According to DFT (r2SCAN), Ni2S3 [R-3c] has an unscreened Drude plasma frequency ħω_p of 2.05 eV, a minimum unscreened ħω_p over polarizations of 1.90 eV, a lowest plasmon frequency of 22.06 eV, an α_s (opaque sample) of 41 %, a T_vis of a 10 nm film of 23 % and a spectral width of the hyperbolic regime of 0.00 eV.

At the DFT (r2SCAN) level, ScHfIrPt [F-43m] shows an ε″ (interband, 0.5 eV) of 93, an ε″ (interband, 0.75 eV) of 23, an ε″ (interband, 1 eV) of 12, an ε″ (interband, 1.25 eV) of 11, an ε″ (interband, 1.5 eV) of 10 and an ε″ (interband, 2 eV) of 5.2.

According to DFT (r2SCAN), Sr2Mg(BO3)2 [C2/m] has a NN B–O separation of 1.37 Å, a NN Mg–O separation of 2.07 Å and a NN Sr–O separation of 2.58 Å.

At the r2SCAN+rVV10 level, InF [Pbcm] shows an electron occupation of the 5s subshell per indium atom of 1.5, a DOS-weighted average of E − E_VBM over occupied In 5s states of -3.31 eV, an electron occupation of the 5p subshell per indium atom of 0.8, a DOS-weighted average of E − E_VBM over occupied In 5p states of -4.45 eV, an electron occupation of the 2p subshell per fluorine atom of 5.5 and a DOS-weighted average of E − E_VBM over occupied F 2p states of -5.98 eV.

According to r2SCAN + SOC, Ba2AlAsSe5 [Pnma] has a spin splitting ΔE_VB of 0.00 meV, a VB spin-splitting coefficient α of 0.00 eV Å, a conduction band spin-splitting energy of 0.00 meV and a k-linear conduction-band spin-splitting coefficient of 0.00 eV Å.

At the DFT (r2SCAN) level, Ti4AuInN2 [P-6m2] shows a ⟨V_Bader⟩(Ti) of 9.9 Å³, a ⟨V_Bader⟩(Au) of 23.6 Å³, a ⟨V_Bader⟩(In) of 24.4 Å³ and a ⟨V_Bader⟩(N) of 11.7 Å³.

According to r2SCAN+rVV10 shifted to the HSE06 gap, La3NSe3 [C2/m] has a long-wavelength refractive index of 2.58, an optical dielectric constant of 6.67, an index of refraction at 589 nm of 2.80, a Δn (long-wavelength limit) of 0.080, a double refraction for 589 nm light of 0.105 and a threshold energy for direct absorption of 1 per micrometer of 2.52 eV.

According to DFT (r2SCAN), Mg4AgIn2 [Cmmm] has a real part of the dielectric constant at a wavelength of 633 nm of -18 and an imaginary dielectric function ε_2(633 nm) of 22.

According to r2SCAN+rVV10, Gd2SnI2 [P-3m1] has a bulk elastic modulus of 24 GPa.

According to DFT (r2SCAN), La4Ir3 [C2/m] has an electron occupation of the 5d subshell per lanthanum atom of 2.1, a La 5d-band center vs. E_F (occupied states) of -2.44 eV, an electron occupation of the 4f subshell per lanthanum atom of 0.2, a La 4f-band center vs. E_F (occupied states) of -2.26 eV, an electron occupation of the 5d subshell per iridium atom of 8.0 and an Ir 5d-band center vs. E_F (occupied states) of -2.57 eV.

According to r2SCAN+rVV10, C18H14Te [C2/c] has a NN C–H separation of 1.08 Å, a closest C–C contact distance of 1.22 Å and a NN C–Te separation of 2.03 Å.

According to r2SCAN+U, RaGdCuO2(BO3) [P4bm] has a ⟨V_Bader⟩(Ra) of 24.9 Å³, a ⟨V_Bader⟩(Gd) of 14.0 Å³, a ⟨V_Bader⟩(Cu) of 10.0 Å³, a ⟨V_Bader⟩(B) of 1.4 Å³ and a ⟨V_Bader⟩(O) of 13.0 Å³.